According to HSE, a C vacancy near the interface of SiO2 on 4H-SiC(11-20) (0.8 Å into the 4H-SiC from interface 2, at a site bonded to 1 O + 3 Si) (remark: one site in one model; the defect moves or rebonds away from this site; this method missed its lab check) has a Fermi contact coupling of 29Si at the atom carrying the most spin, charge state +1 of -794.7 MHz.

According to HSE, an O vacancy near the interface of amorphous SiO2 on amorphous InGaZnO4 (model 2) (1.7 Å into the amorphous SiO2 from interface 1, at a site bonded to 2 Si) (remark: one site in one model; this method missed its lab check) has a Fermi contact coupling of 29Si at the atom carrying the most spin, charge state +1 of -1186.3 MHz.

At the HSE level, V_O near the m-HfO2(001)/a-SiO2 interface (layer: amorphous SiO2, distance from interface 1: 2.0 Å, bonded atoms: 2 Si) (remark: one site in one model; this method missed its lab check) shows a Fermi contact coupling of 29Si at the atom carrying the most spin, charge state +1 of -1208.9 MHz.

At the HSE level, a Si vacancy near the interface of Si4O5N2 on Si(001) (8.9 Å into the Si from interface 2, at a site bonded to 4 Si) (remark: one site in one model; this method missed its lab check) shows a Fermi contact coupling of 29Si at the atom carrying the most spin, charge state -1 of -314.9 MHz.

At the HSE level, interstitial H near the interface of SiO2 on Si0.5Ge0.5(001) strained to Si (in Si0.5Ge0.5, 2.1 Å from interface 1, bonds to 2 Si in charge state +1, to 1 Si in charge state -1) (remark: one site in one model; this method missed its lab check) shows a Fermi contact coupling of 29Si at the atom carrying the most spin, charge state 0 of -665.2 MHz.

According to HSE, a Si vacancy near the interface of SiO2 on Si0.75Ge0.25(001) strained to Si (4.8 Å into the Si0.75Ge0.25 from interface 2, at a site bonded to 1 Ge + 3 Si) (remark: one site in one model; this method missed its lab check) has a Fermi contact coupling of 29Si at the atom carrying the most spin, charge state +1 of -281.5 MHz.

At the HSE level, a Si monovacancy near the interface between Si3N4 and Si(001) (5.5 Å from interface 2 into the Si, bonded to 4 Si atoms) (remark: one site in one model; this method missed its lab check) shows a Fermi contact coupling of 29Si at the atom carrying the most spin, charge state -1 of -464.9 MHz.

According to HSE, a Si dangling bond (backed by three Si, a centre of the Pb family) near the interface of Si(110) with a nitrided SiO2 layer (1.0 Å from interface 2 on the Si side) (remark: one site in one model; this method missed its lab check) has a Fermi contact coupling of 29Si at the atom carrying the most spin, charge state 0 of -252.5 MHz.

At the HSE level, a Ga dangling bond (backed by two As and one O) with Si in place of the Ga near the interface of Al2O3 on cation-terminated In0.5Ga0.5As(001) (0.4 Å into In0.5Ga0.5As from interface 1 (cation-terminated top (001) face of In0.5Ga0.5As, in contact with Al2O3)) (remark: one site in one model; the defect moves or rebonds away from this site; this method missed its lab check) shows a Fermi contact coupling of 29Si at the atom carrying the most spin, charge state +1 of -676.8 MHz.

According to HSE, an O vacancy near the interface of HfO2/SiO2 on Si(110) (2.5 Å into the amorphous SiO2 from interface 1, the upper (110) face of Si against SiO2, at a site bonded to 2 Si) (remark: one site in one model; this method missed its lab check) has a Fermi contact coupling of 29Si at the atom carrying the most spin, charge state +1 of -1056.9 MHz.

At the HSE level, a Si dangling bond (backed by three N) near the interface of Si3N4 on the polar faces of Al0.25Ga0.75N (1.0 Å into the amorphous Si3N4 from interface 2, the N face, (000-1), of Al0.25Ga0.75N against Si3N4) (remark: one site in one model; this method missed its lab check) shows a Fermi contact coupling of 29Si at the atom carrying the most spin, charge state 0 of -945.3 MHz.